Relaxed structures from a DFT study of an ordered monolayer of the alkyne C20H38 (R-C≡CH → RCC* + ½ H2, R = octadecyl) on bare Pt(111)

They can include metastable forms, forms that only their symmetry keeps from distorting, and reference structures, such as a clean host or a free molecule. Many lattices were held, and may come from another functional. Learned potentials proposed many of the starting structures, and made any amorphous part.

A slab (20 C, 37 H and 12 Pt atoms), relaxed in rev-vdW-DF2 with the first 6 atoms held:
69
Lattice="-4.1634 2.4037 0 0 -4.8075 0 0 0 54" pbc="T T F"
Pt 0 -3.205 1
Pt -1.388 -0.801 1
Pt -2.776 1.603 1
Pt -2.776 -1.603 3.266
Pt 0 -1.603 3.266
Pt -1.388 0.801 3.266
Pt -4.158 -2.4 5.57
Pt -1.394 -2.377 5.569
Pt -2.794 0.003 5.568
Pt -2.863 -3.138 7.873
Pt -4.11 -0.754 7.929
Pt -1.388 -0.847 7.927
C -1.306 -4.044 9.14
C -2.277 -3.435 9.818
H -3.725 -2.49 11.027
C -2.753 -2.998 11.137
H -1.583 -1.185 11.192
C -1.747 -2.067 11.838
H -2.921 0.913 11.769
H -0.773 -2.586 11.909
H -3.211 -1.146 13.138
C -2.226 -1.645 13.225
H -1.077 0.183 13.328
H -2.401 -2.544 13.847
C -1.255 -0.716 13.948
H -0.272 -1.217 14.041
H -2.733 0.194 15.238
C -1.745 -0.296 15.333
H -0.614 -3.264 15.457
H -1.918 -1.2 15.949
C -0.792 -4.169 16.07
H -3.968 -2.256 16.174
H -2.286 -3.264 17.348
C -1.299 -3.755 17.451
H -0.167 -1.919 17.588
H -1.48 0.147 18.062
C -0.348 -2.826 18.197
H -3.525 -0.917 18.297
H -1.838 -1.925 19.482
C -0.851 -2.416 19.58
H -3.883 1.824 19.716
H -1.028 -3.323 20.19
C -4.062 0.917 20.325
H -3.075 0.425 20.426
H -1.392 -0.589 21.606
C -0.404 -1.078 21.708
H -3.44 -1.643 21.849
H -0.582 -1.986 22.316
C -3.621 -2.55 22.458
H -2.634 -3.04 22.566
H -0.963 -4.058 23.728
C -4.138 -2.143 23.836
H -3.017 -0.299 23.997
H -0.157 -0.647 24.442
C -3.197 -1.213 24.596
H -2.209 -1.703 24.7
H -0.539 -2.731 25.872
C -3.719 -0.825 25.978
H -2.578 1.004 26.182
H -3.911 -1.743 26.565
C -2.778 0.084 26.764
H -1.797 -0.418 26.879
H -0.129 -1.426 28.014
C -3.324 0.458 28.142
H -2.151 -2.534 28.434
H -3.551 -0.466 28.703
C -2.382 1.334 28.961
H -1.425 0.819 29.151
H -2.822 1.594 29.937

A slab (20 C, 37 H and 12 Pt atoms), relaxed in rev-vdW-DF2 with the first 6 atoms held:
69
Lattice="-4.1634 2.4037 0 0 -4.8075 0 0 0 54" pbc="T T F"
Pt 0 -3.205 1
Pt -1.388 -0.801 1
Pt -2.776 1.603 1
Pt -2.776 -1.603 3.266
Pt 0 -1.603 3.266
Pt -1.388 0.801 3.266
Pt -4.158 -2.37 5.575
Pt -1.355 -2.333 5.581
Pt -2.739 0.037 5.568
Pt -2.727 -3.22 7.824
Pt -0.04 -3.08 7.818
Pt -1.278 -0.646 8.596
C -2.886 -1.739 9.155
C -0.035 -4.13 9.674
H -1.664 -3.506 10.873
C -0.568 -3.558 10.957
H -0.206 -2.512 11.029
H -0.177 -0.61 12.014
H -2.171 -1.752 12.104
C -0.167 -4.332 12.222
C -2.984 -1.524 12.813
H -2.968 -0.424 12.945
H -0.947 -4.164 12.985
H -2.769 1.51 14.034
C -2.737 -2.199 14.162
H -0.573 -2.084 14.206
H -3.578 -1.957 14.839
C -1.432 -1.813 14.849
H -1.389 -0.712 14.96
H -1.325 -3.565 16.114
C -1.273 -2.464 16.221
H -3.276 0.022 16.317
H -2.136 -2.187 16.857
C -4.144 0.313 16.94
H -4.086 1.414 17.039
H -4.075 -1.428 18.225
C -4.018 -0.326 18.322
H -1.862 -0.25 18.437
H -0.726 -2.438 18.94
C -2.732 0.047 19.053
H -2.671 1.149 19.145
H -2.675 -1.686 20.347
C -2.614 -0.584 20.438
H -0.456 -0.508 20.566
H -3.486 -0.287 21.052
C -1.332 -0.209 21.174
H -1.274 -3.914 21.261
H -1.28 -1.936 22.477
C -1.224 -0.834 22.564
H -3.233 1.652 22.696
H -2.102 -0.537 23.17
C -4.108 1.951 23.303
H -4.051 -1.753 23.386
H -4.052 0.23 24.614
C -3.997 1.333 24.695
H -1.841 -3.396 24.826
H -0.709 -0.771 25.302
C -2.717 -3.085 25.428
H -2.659 -1.981 25.492
H -2.656 0.026 26.774
C -2.604 1.131 26.833
H -0.452 -3.597 26.96
H -3.479 1.443 27.435
C -1.324 -3.27 27.557
H -1.267 -2.167 27.593
C -1.224 -3.835 28.972
H -1.258 -0.13 28.965
H -0.285 -3.532 29.464
H -2.06 -3.483 29.599

A slab (20 C, 37 H and 12 Pt atoms), relaxed in rev-vdW-DF2 with the first 6 atoms held:
69
Lattice="-4.1634 2.4037 0 0 -4.8075 0 0 0 54" pbc="T T F"
Pt 0 -3.205 1
Pt -1.388 -0.801 1
Pt -2.776 1.603 1
Pt -2.776 -1.603 3.266
Pt 0 -1.603 3.266
Pt -1.388 0.801 3.266
Pt -4.127 -2.41 5.571
Pt -1.364 -2.39 5.565
Pt -2.766 -0.008 5.57
Pt -2.784 -3.179 7.913
Pt -1.347 -0.87 7.916
Pt -4.033 -0.755 7.898
C -1.447 0.763 9.13
C -0.409 -3.622 9.843
H -2.92 -1.702 11.033
C -3.907 -1.211 11.149
H -3.051 0.775 11.091
H -0.339 -4.233 11.847
H -0.494 -1.698 11.829
C -3.687 0.178 11.768
H -2.119 -0.534 13.069
H -2.071 -2.835 13.225
C -3.057 0.048 13.153
H -3.722 -0.555 13.801
C -2.756 1.369 13.85
H -3.687 1.962 13.939
H -1.222 0.572 15.149
C -2.147 1.174 15.238
H -1.138 -1.725 15.35
H -2.838 0.569 15.857
C -1.829 -2.332 15.966
H -2.754 -1.73 16.061
H -0.298 -3.156 17.253
C -1.22 -2.55 17.349
H -0.2 -0.648 17.472
H -1.912 -3.157 17.964
C -0.892 -1.255 18.086
H -1.814 -0.649 18.188
H -3.526 0.308 19.362
C -0.279 -1.484 19.466
H -3.412 -1.992 19.591
H -0.973 -2.088 20.082
C -4.101 2.208 20.208
H -0.855 0.414 20.322
H -2.565 1.35 21.466
C -3.478 1.966 21.581
H -2.43 -0.954 21.72
H -0.007 -1.043 22.197
C -3.126 -1.561 22.331
H -4.038 -0.944 22.449
H -1.594 -2.435 23.584
C -2.509 -1.822 23.704
H -1.462 0.064 23.891
H -3.204 -2.439 24.305
C -2.166 -0.554 24.48
H -3.08 0.061 24.597
H -0.65 -1.448 25.739
C -1.569 -0.841 25.857
H -0.541 -3.759 26.102
H -2.272 -1.475 26.432
C -1.247 0.411 26.668
H -2.168 1.014 26.786
H -3.892 1.921 27.917
C -0.663 0.097 28.045
H -3.849 -0.384 28.369
H -1.358 -0.569 28.588
C -0.382 -3.468 28.886
H -1.311 -2.905 29.08
H -4.101 -1.326 29.86

A slab (40 C, 74 H and 28 Pt atoms), relaxed in rev-vdW-DF2 with the first 14 atoms held:
142
Lattice="-9.7146 -2.4037 0 0 -4.8075 0 0 0 54" pbc="T T F"
Pt -6.939 -5.609 1
Pt -4.163 -5.609 1
Pt -8.327 -3.205 1
Pt -5.551 -3.205 1
Pt -2.776 -3.205 1
Pt 0 -3.205 1
Pt -1.388 -0.801 1
Pt -8.327 -6.41 3.266
Pt -6.939 -4.006 3.266
Pt -4.163 -4.006 3.266
Pt -1.388 -4.006 3.266
Pt -5.551 -1.603 3.266
Pt -2.776 -1.603 3.266
Pt 0 -1.603 3.266
Pt -8.334 -4.809 5.523
Pt -5.534 -4.801 5.542
Pt -2.764 -4.813 5.586
Pt 0 -4.796 5.561
Pt -6.936 -2.443 5.592
Pt -4.171 -2.377 5.595
Pt -1.419 -2.412 5.572
Pt -9.692 -5.717 7.831
Pt -6.939 -5.599 7.809
Pt -4.193 -5.726 7.932
Pt -8.258 -3.188 7.937
Pt -2.733 -3.182 7.944
Pt -1.45 -0.769 7.925
Pt -5.624 -3.19 7.969
C 0 -1.522 9.119
C -4.152 -3.931 9.161
C -0.054 -2.675 9.777
C -4.264 -5.035 9.892
H -8.014 -2.113 10.692
H -0.833 -4.259 10.891
C -0.137 -3.409 11.035
C -4.482 -5.608 11.231
H -3.062 -2.436 11.166
H -5.345 -1.493 11.18
C -8.497 -6.369 11.52
H -7.83 -5.527 11.781
H -0.561 -2.753 11.815
C -3.271 -1.564 11.812
H -2.375 -0.916 11.758
H -4.759 -4.783 11.918
H -9.352 -3.329 12.395
H -6.837 -3.532 12.596
C -8.724 -2.476 12.718
H -2.233 -3.741 13.248
H -4.454 -2.587 13.315
C -3.516 -2 13.262
C -7.447 -3.006 13.358
H -9.315 -6.75 13.488
H -6.832 -2.156 13.714
H -1.426 -2.253 13.771
C -2.372 -2.826 13.857
H -3.683 -1.102 13.891
H -8.324 -4.814 14.156
C -7.749 -3.943 14.526
H -5.83 -4.946 14.556
H -1.349 -5.012 15.22
H -8.417 -3.425 15.242
C -6.509 -4.431 15.266
C -2.569 -3.228 15.321
H -3.528 -3.77 15.432
H -5.944 -3.558 15.647
H -0.468 -3.565 15.729
C -1.429 -4.104 15.851
H -2.657 -2.317 15.947
H -7.394 -6.246 16.046
C -6.839 -5.366 16.427
H -4.911 -1.537 16.492
H -7.529 -4.853 17.125
C -5.604 -5.835 17.191
H -0.406 -1.525 17.153
C -1.585 -4.525 17.314
H -2.555 -5.045 17.446
H -5.053 -4.952 17.571
H -9.199 -2.513 17.677
C -0.456 -0.628 17.803
H -1.635 -3.623 17.955
H -6.474 -2.846 17.98
H -3.989 -2.92 18.414
C -5.926 -1.96 18.357
H -6.618 -6.258 19.056
H -9.165 -5.296 19.077
C -4.682 -2.417 19.117
C -0.607 -1.071 19.26
H -1.583 -1.579 19.39
H -4.138 -1.528 19.493
H -8.226 -3.897 19.613
C -9.203 -4.405 19.735
H -5.531 -4.242 19.912
H -0.642 -0.178 19.915
H -3.047 -4.305 20.339
C -4.988 -3.351 20.285
H -8.204 -6.679 21.007
C -3.738 -3.798 21.041
H -5.681 -2.847 20.987
C -9.361 -4.857 21.187
H -0.623 -2.962 21.308
H -3.195 -2.905 21.409
H -7.267 -5.28 21.549
C -8.245 -5.788 21.665
H -4.587 -5.618 21.85
H -9.4 -3.967 21.846
C -4.042 -4.725 22.217
H -2.1 -0.873 22.28
H -4.735 -4.216 22.915
H -7.251 -3.252 22.948
C -2.795 -5.171 22.977
C -8.413 -6.24 23.117
H -9.391 -6.749 23.231
H -2.253 -4.278 23.347
H -6.322 -1.85 23.494
C -7.3 -2.36 23.603
H -8.458 -5.349 23.773
H -3.638 -2.187 23.784
H -1.158 -2.23 24.245
C -3.105 -1.289 24.154
H -3.809 -5.588 24.841
H -6.295 -4.615 24.91
C -1.862 -1.721 24.932
C -7.478 -2.807 25.055
H -8.45 -3.327 25.161
H -1.331 -0.822 25.301
H -5.386 -3.198 25.451
C -6.359 -3.718 25.557
H -2.697 -3.542 25.744
H -7.539 -1.914 25.706
C -2.171 -2.642 26.114
H -0.2 -3.574 26.23
H -2.879 -2.134 26.795
H -5.305 -5.951 26.909
C -0.919 -3.055 26.887
C -6.541 -4.155 27.012
H -7.501 -4.695 27.111
H -0.406 -2.174 27.307
C -5.399 -5.036 27.517
H -4.435 -4.502 27.464
H -1.158 -3.732 27.722
H -6.63 -3.258 27.651
H -5.554 -5.343 28.563

A slab (40 C, 74 H and 28 Pt atoms), relaxed in rev-vdW-DF2 with the first 14 atoms held:
142
Lattice="-9.7146 -2.4037 0 0 -4.8075 0 0 0 54" pbc="T T F"
Pt -6.939 -5.609 1
Pt -4.163 -5.609 1
Pt -8.327 -3.205 1
Pt -5.551 -3.205 1
Pt -2.776 -3.205 1
Pt 0 -3.205 1
Pt -1.388 -0.801 1
Pt -8.327 -6.41 3.266
Pt -6.939 -4.006 3.266
Pt -4.163 -4.006 3.266
Pt -1.388 -4.006 3.266
Pt -5.551 -1.603 3.266
Pt -2.776 -1.603 3.266
Pt 0 -1.603 3.266
Pt -6.91 -2.431 5.521
Pt -1.378 -2.353 5.534
Pt -8.311 -4.858 5.553
Pt -5.494 -4.794 5.585
Pt -4.133 -2.37 5.555
Pt -0.024 -0.014 5.565
Pt -2.752 -4.796 5.689
Pt -9.625 -5.625 7.826
Pt -6.953 -5.606 7.85
Pt -8.309 -3.228 7.785
Pt -2.686 -3.027 7.817
Pt -5.515 -3.265 7.867
Pt -3.874 -5.419 8.103
Pt -1.174 -0.695 8.771
C -5.588 -1.692 9.054
C -1.378 -2.641 9.283
C -0.656 -3.749 9.776
C -4.858 -5.711 9.852
H -8.664 -6.917 10.791
H -8.37 -4.43 10.822
H -3.659 -3.395 10.792
C -9.518 -6.251 11.008
C -4.854 -5.138 11.209
H -5.812 -4.588 11.32
H -2.737 -4.767 11.403
C -3.685 -4.213 11.535
C -9.02 -4.918 11.574
H -0.166 -1.837 11.726
H -0.402 -4.371 11.782
H -4.905 -5.973 11.939
H -2.565 -1.899 12.564
H -7.42 -5.812 12.724
H -7.077 -3.315 12.847
C -8.272 -5.124 12.89
C -3.787 -3.645 12.947
H -4.743 -3.096 13.054
H -1.674 -3.276 13.215
C -2.627 -2.72 13.306
C -7.76 -3.841 13.544
H -8.936 -5.646 13.609
H -3.837 -4.471 13.685
H -8.605 -3.15 13.715
H -1.49 -0.405 14.354
H -6.209 -4.825 14.678
C -2.731 -2.14 14.714
H -3.675 -1.569 14.811
C -7.044 -4.122 14.864
H -5.81 -2.343 14.932
H -0.612 -1.808 14.972
C -1.555 -1.239 15.081
H -2.804 -2.966 15.448
H -7.739 -4.662 15.539
C -6.502 -2.895 15.595
H -7.328 -2.194 15.816
H -0.387 -3.757 16.127
C -1.638 -0.674 16.496
H -2.579 -4.908 16.616
H -4.954 -3.97 16.646
H -9.231 -2.769 16.73
C -0.451 -4.592 16.853
C -5.781 -3.274 16.889
H -4.537 -1.508 17.052
H -1.702 -1.51 17.221
H -6.475 -3.851 17.532
C -5.221 -2.098 17.689
H -8.97 -4.708 17.906
H -6.043 -6.219 17.968
C -0.512 -4.031 18.27
H -1.447 -3.452 18.399
H -8.098 -6.129 18.494
C -9.033 -5.551 18.624
H -3.674 -3.248 18.663
H -0.574 -4.868 18.993
C -4.485 -2.55 18.95
H -3.19 -0.827 19.174
H -5.176 -3.143 19.58
H -7.836 -3.278 19.728
C -3.901 -1.414 19.788
C -9.101 -5.006 20.047
H -4.708 -5.517 20.07
H -0.322 -2.025 20.173
H -6.975 -4.706 20.317
C -7.914 -4.13 20.434
H -9.174 -5.852 20.758
H -2.398 -2.623 20.763
C -3.197 -1.912 21.05
H -1.909 -4.995 21.311
H -6.693 -1.905 21.578
H -3.911 -2.499 21.655
C -8.012 -3.599 21.862
C -2.601 -0.805 21.918
H -8.943 -3.009 21.968
H -3.407 -4.927 22.246
H -5.896 -3.352 22.207
C -6.82 -2.747 22.287
H -8.119 -4.452 22.561
H -1.033 -1.997 22.805
C -1.862 -1.345 23.141
H -5.64 -5.307 23.465
H -0.647 -4.391 23.501
C -6.953 -2.204 23.707
H -2.54 -2.002 23.718
H -7.882 -6.412 23.782
C -1.311 -5.07 24.07
H -4.838 -1.946 24.085
C -5.77 -6.16 24.16
H -2.144 -4.438 24.431
H -7.085 -3.049 24.411
H -9.403 -3.832 24.89
C -0.552 -0.843 25.262
H -4.557 -3.948 25.358
C -5.922 -5.636 25.587
H -9.168 -6.248 25.749
H -6.853 -5.04 25.652
H -1.202 -1.571 25.784
C -4.733 -4.794 26.045
H -3.811 -5.399 26.071
C -0.065 -4.607 26.267
H -6.062 -1.683 26.274
H -0.937 -4.064 26.683
H -8.087 -3.333 26.992
H -4.891 -4.38 27.054
C -8.969 -2.812 27.412
H -9.572 -3.596 27.906
H -7.87 -5.824 27.992
C -8.51 -6.595 28.449
H -9.372 -6.081 28.905
H -7.94 -2.263 29.262

A slab (40 C, 74 H and 28 Pt atoms), relaxed in rev-vdW-DF2 with the first 14 atoms held:
142
Lattice="-9.7146 -2.4037 0 0 -4.8075 0 0 0 54" pbc="T T F"
Pt -6.939 -5.609 1
Pt -4.163 -5.609 1
Pt -8.327 -3.205 1
Pt -5.551 -3.205 1
Pt -2.776 -3.205 1
Pt 0 -3.205 1
Pt -1.388 -0.801 1
Pt -8.327 -6.41 3.266
Pt -6.939 -4.006 3.266
Pt -4.163 -4.006 3.266
Pt -1.388 -4.006 3.266
Pt -5.551 -1.603 3.266
Pt -2.776 -1.603 3.266
Pt 0 -1.603 3.266
Pt -8.346 -4.798 5.539
Pt -5.549 -4.79 5.514
Pt -4.152 -2.398 5.528
Pt -9.702 -7.181 5.579
Pt -2.728 -4.79 5.587
Pt -6.925 -2.426 5.606
Pt -1.401 -2.394 5.593
Pt -4.191 -5.567 7.756
Pt -6.917 -5.542 7.821
Pt -0.002 -3.242 7.912
Pt -8.209 -3.116 7.885
Pt -5.564 -3.147 7.946
Pt -2.738 -3.156 7.975
Pt -1.476 -0.753 7.973
C -0.076 -1.632 9.131
C -4.366 -3.188 9.46
C -8.793 -3.468 9.805
C -3.322 -2.959 10.153
H -6.473 -4.413 10.782
H -7.639 -2.107 10.875
H -2.134 -1.476 11.017
C -8.158 -3.065 11.058
H -0.798 -3.577 11.277
C -2.625 -2.421 11.328
C -7.129 -4.078 11.606
H -8.937 -2.89 11.822
H -7.663 -4.968 11.986
C -1.586 -3.324 12.01
H -3.404 -2.142 12.066
H -2.065 -4.275 12.309
H -5.767 -2.562 12.294
H -4.583 -4.733 12.674
C -6.313 -3.428 12.719
H -0.49 -1.694 12.916
C -0.987 -2.629 13.238
H -8.909 -6.24 13.357
C -5.325 -4.364 13.411
H -7.002 -3.012 13.48
H -5.86 -5.257 13.788
H -1.807 -2.312 13.912
C -9.707 -5.881 14.032
H -4.081 -2.777 14.2
H -0.501 -4.384 14.415
H -2.86 -4.942 14.646
C -4.615 -3.672 14.575
H -8.533 -4.235 14.803
C -9.056 -5.129 15.196
H -7.296 -6.382 15.301
C -3.636 -4.561 15.34
H -5.378 -3.289 15.282
H -4.171 -5.453 15.721
H -0.127 -2.343 15.877
C -8.068 -5.986 15.99
H -2.425 -2.946 16.121
H -8.595 -6.872 16.396
C -2.967 -3.833 16.505
H -1.232 -0.314 16.628
H -6.837 -4.363 16.727
C -7.377 -5.24 17.133
H -3.749 -3.436 17.182
H -5.642 -1.723 17.23
C -2.005 -4.707 17.307
H -2.552 -0.773 17.713
H -8.143 -4.833 17.823
C -6.403 -6.118 17.922
H -0.772 -3.087 18.044
H -6.947 -2.185 18.329
C -1.321 -3.959 18.451
H -9.313 -2.858 18.578
H -5.142 -4.517 18.656
C -5.698 -5.384 19.064
H -2.093 -3.542 19.127
H -3.982 -1.891 19.173
C -0.361 -4.832 19.258
H -0.913 -0.889 19.676
H -6.458 -4.96 19.75
C -4.74 -1.465 19.86
H -8.823 -5.62 19.973
H -5.297 -2.33 20.27
C -9.375 -6.486 20.39
H -7.655 -2.985 20.51
H -3.473 -4.674 20.587
C -4.032 -5.537 20.998
H -0.422 -3.655 21.071
H -2.314 -2.042 21.119
C -8.415 -2.555 21.193
H -8.969 -3.418 21.612
H -4.791 -5.108 21.682
C -3.076 -1.615 21.8
H -7.159 -5.749 21.908
H -3.633 -2.48 22.211
C -7.711 -6.614 22.325
H -5.986 -3.109 22.445
H -1.824 -4.813 22.527
C -2.375 -0.874 22.939
H -8.471 -6.188 23.008
C -6.75 -2.684 23.127
H -0.639 -2.159 23.065
H -7.303 -3.551 23.539
H -3.138 -5.258 23.622
C -1.412 -1.749 23.743
H -5.503 -5.878 23.858
H -1.957 -2.625 24.145
C -6.055 -1.94 24.266
H -4.312 -3.214 24.402
H -0.198 -0.118 24.484
H -6.823 -6.325 24.944
C -0.732 -1 24.89
H -8.696 -4.672 25.014
C -5.099 -2.817 25.074
H -5.646 -3.701 25.455
H -1.507 -0.598 25.572
C -9.468 -4.26 25.694
H -3.918 -1.188 25.861
H -0.286 -2.732 26.113
C -4.443 -2.083 26.243
H -2.663 -3.338 26.376
H -8.244 -2.626 26.402
C -8.783 -3.493 26.826
H -5.231 -1.707 26.922
H -7.025 -4.774 26.99
C -3.465 -2.956 27.03
H -3.977 -3.828 27.469
H -9.557 -3.072 27.497
C -7.815 -4.355 27.636
H -2.989 -2.396 27.85
H -8.339 -5.203 28.108
H -7.322 -3.777 28.433

A slab (20 C, 37 H and 16 Pt atoms), relaxed in rev-vdW-DF2 with the first 8 atoms held:
73
Lattice="-5.5512 0 0 0 -4.8075 0 0 0 54" pbc="T T F"
Pt -2.776 -3.205 1
Pt 0 -3.205 1
Pt -4.163 -0.801 1
Pt -1.388 -0.801 1
Pt -4.163 -4.006 3.266
Pt -1.388 -4.006 3.266
Pt -2.776 -1.603 3.266
Pt 0 -1.603 3.266
Pt -5.547 -0.026 5.543
Pt -2.782 -0.023 5.544
Pt -1.388 -2.471 5.608
Pt -4.162 -2.409 5.582
Pt -1.391 -0.819 7.822
Pt -4.168 -0.949 7.877
Pt -2.709 -3.217 7.979
Pt -0.059 -3.223 7.967
C -4.153 -3.984 9.166
C -4.175 -0.321 9.841
H -0.545 -2.051 10.627
H -3.594 -1.939 11.039
C -4.238 -1.043 11.113
C -0.119 -1.497 11.485
H -0.757 -0.606 11.635
H -3.831 -0.4 11.919
H -1.962 -3.408 12.306
H -5.007 -3.256 12.543
C -0.107 -2.38 12.731
C -1.494 -2.865 13.152
H -2.146 -1.993 13.353
H -5.192 -1.834 13.575
H -3.352 -4.756 14.036
H -0.828 -4.654 14.174
C -1.457 -3.767 14.387
C -2.837 -4.223 14.86
H -3.463 -3.336 15.081
H -0.948 -3.231 15.213
H -4.68 -1.311 15.733
H -2.159 -1.208 15.868
C -2.788 -0.323 16.089
C -4.168 -0.781 16.56
H -4.795 -4.703 16.782
H -2.276 -4.599 16.915
H -0.46 -2.681 17.429
H -3.492 -2.576 17.566
C -4.12 -1.691 17.787
C -5.5 -2.151 18.257
H -0.577 -1.265 18.478
H -3.609 -1.161 18.616
H -1.793 -4.052 19.13
H -4.824 -3.945 19.265
C -5.453 -3.06 19.485
C -1.281 -3.519 19.957
H -1.91 -2.634 20.176
H -4.942 -2.528 20.313
H -3.126 -0.61 20.85
H -0.606 -0.505 20.966
C -1.231 -4.424 21.187
C -2.609 -0.07 21.669
H -3.235 -3.988 21.882
H -0.712 -3.892 22.009
H -4.443 -1.969 22.58
H -1.925 -1.848 22.696
C -2.554 -0.962 22.909
C -3.93 -1.418 23.394
H -4.561 -0.531 23.597
H -2.041 -0.418 23.726
H -0.235 -3.312 24.336
H -3.25 -3.185 24.438
C -3.877 -2.297 24.643
C -5.261 -2.739 25.119
H -0.34 -1.869 25.366
H -3.365 -1.744 25.453
H -5.2 -3.376 26.016

A slab (20 C, 37 H and 16 Pt atoms), relaxed in rev-vdW-DF2 with the first 8 atoms held:
73
Lattice="2.7756 4.8075 0 -2.7756 4.8075 0 0 0 54" pbc="T T F"
Pt 0 1.603 1
Pt -1.388 4.006 1
Pt 1.388 4.006 1
Pt 0 6.41 1
Pt 0 3.205 3.266
Pt -1.388 5.609 3.266
Pt 1.388 5.609 3.266
Pt 0 8.012 3.266
Pt -2.769 4.797 5.544
Pt -0.009 4.798 5.543
Pt -1.388 7.192 5.544
Pt 1.389 7.194 5.648
Pt 1.384 4 7.79
Pt -1.392 3.876 7.949
Pt 0.023 6.404 7.945
Pt -0.027 1.597 7.952
C -1.387 5.689 9.206
C -1.371 4.55 9.889
H -0.615 7.815 10.719
H -0.859 2.871 11.031
C -1.425 3.813 11.153
C -0.096 8.276 11.579
H 2.134 4.402 11.815
H -0.931 4.402 11.95
H 0.692 1.713 12.436
H 0.435 6.395 12.485
C -0.101 7.323 12.773
C -1.502 6.965 13.268
H 0.736 3.085 13.552
H 0.481 7.761 13.607
H -0.953 5.074 14.17
H 2.069 5.215 14.154
C -1.487 6.004 14.457
C -0.103 0.838 14.978
H -0.629 1.764 15.283
H -0.89 6.446 15.278
H 0.442 8.544 15.841
H 0.695 3.902 15.871
C -0.075 9.475 16.152
C 1.314 4.317 16.69
H -2.235 5.092 16.969
H 0.801 5.245 17.013
H -0.924 7.202 17.526
H -0.668 2.577 17.586
C 1.347 3.325 17.853
C -0.038 2.981 18.402
H 1.974 3.736 18.668
H -0.541 3.91 18.738
H 0.498 1.05 19.221
H 0.755 6.047 19.303
C -0.001 1.981 19.558
C 1.393 6.447 20.115
H 0.634 2.384 20.371
H 0.897 7.378 20.456
H 1.926 4.513 20.925
H -0.59 4.712 21.031
C 1.435 5.445 21.269
C 0.056 5.109 21.838
H 2.079 5.843 22.077
H -0.434 6.041 22.184
H 0.592 3.173 22.643
H -1.924 3.38 22.764
C 0.104 4.106 22.991
C -1.271 3.77 23.569
H 0.753 4.502 23.795
H -1.755 4.701 23.926
H -0.738 1.829 24.358
H -0.493 6.839 24.506
C -1.22 2.759 24.715
C 0.174 7.243 25.286
H -0.567 3.15 25.517
H -0.307 8.149 25.692
H 0.231 6.501 26.098

A slab (20 C, 37 H and 16 Pt atoms), relaxed in rev-vdW-DF2 with the first 8 atoms held:
73
Lattice="2.7756 4.8075 0 -2.7756 4.8075 0 0 0 54" pbc="T T F"
Pt 0 1.603 1
Pt -1.388 4.006 1
Pt 1.388 4.006 1
Pt 0 6.41 1
Pt 0 3.205 3.266
Pt -1.388 5.609 3.266
Pt 1.388 5.609 3.266
Pt 0 8.012 3.266
Pt -2.751 4.815 5.536
Pt 0.013 4.818 5.55
Pt -1.366 7.205 5.545
Pt -1.368 2.406 5.652
Pt 1.419 4.008 7.785
Pt 0.015 1.64 7.947
Pt -1.357 3.993 7.926
Pt 0.146 6.475 7.998
C -1.471 5.591 9.195
C -0.407 5.954 9.907
H -0.837 2.328 10.696
H 0.946 4.812 10.979
C 0.351 5.737 11.146
C 1.316 6.855 11.566
H 0.74 7.757 11.848
H -0.359 5.507 11.964
H -0.019 0.68 12.398
H 1.071 2.941 12.402
C -0.58 1.58 12.725
C 0.408 2.628 13.233
H -0.145 3.538 13.54
H 1.557 6.052 13.567
H -0.964 6.032 14.1
H 0.128 8.315 14.126
C -1.523 6.94 14.407
C -0.537 7.978 14.944
H 0.583 1.805 15.226
H 1.679 4.071 15.268
H -0.823 4.04 15.84
H 0.871 6.564 15.782
C 0.309 7.462 16.108
C -1.484 3.69 16.657
H -0.357 7.119 16.924
H -2.046 4.585 16.992
H -0.066 2.273 17.473
H 1.007 4.558 17.556
C -0.631 3.164 17.811
C 0.347 4.199 18.369
H -1.293 2.807 18.624
H -0.218 5.088 18.713
H -1.011 7.583 19.175
H 0.063 0.254 19.266
C 1.201 3.666 19.52
C 2.181 4.698 20.079
H 0.541 3.307 20.332
H 1.616 5.586 20.429
H 0.829 8.083 20.876
H -0.872 5.556 20.986
C 0.263 8.969 21.225
C -1.536 5.192 21.794
H -0.397 8.602 22.035
H 0.673 1.272 22.141
H -0.123 3.762 22.595
H 0.957 6.04 22.719
C -0.688 4.649 22.945
C 0.29 5.672 23.523
H -1.354 4.283 23.75
H -0.273 6.558 23.877
H 1.696 4.235 24.318
H 0.023 1.714 24.459
C 1.137 5.122 24.672
C -0.663 1.346 25.239
H 0.469 4.759 25.474
H -1.202 2.22 25.641
H -0.051 0.926 26.053
